Simulation summary

Calculations on the ($\mathrm{V_{O}}$–$\mathrm{W_{Hf}}$) defect complex in monoclinic HfO$_2$ (P2$_1$/c) (charge +2, spin 1, on the O site with 3 Hf at a mean 2.08 Å, about C1 symmetry, nucleus: O with 1 W at 2.02 Å and 3 Hf at 2.17 to 2.39 Å, 2.02 Å from the atom with the most spin) with PBEsol on HSE06 geometries yield an isotropic hyperfine parameter a for ¹⁷O of -1.14 MHz, an axial component of the ¹⁷O hyperfine tensor, (A∥ − A$_{iso}$)/2 of -3.57 MHz, a ¹⁷O nuclear quadrupole coupling e²Qq/h of -2.25 MHz and a net spin within the atom's Voronoi cell of 0.098 electrons.

Calculations on the ($\mathrm{F_{i}}$–$\mathrm{Cl_{O}}$) defect complex in monoclinic ZrO$_2$ (charge +1, spin 1/2, on the O site with 3 Zr at a mean 2.09 Å, about C1 symmetry, nucleus: O with 3 Zr at 2.04 to 2.14 Å, 2.57 Å from the atom with the most spin) with DD-PBE0 on HSE06 geometries (remark: this charge is never the stable one) yield an isotropic hyperfine parameter a for ¹⁷O of -5.66 MHz, an axial component of the ¹⁷O hyperfine tensor, (A∥ − A$_{iso}$)/2 of -4.17 MHz, a ¹⁷O nuclear quadrupole coupling e²Qq/h of -0.83 MHz and a net spin within the atom's Voronoi cell of 0.022 electrons.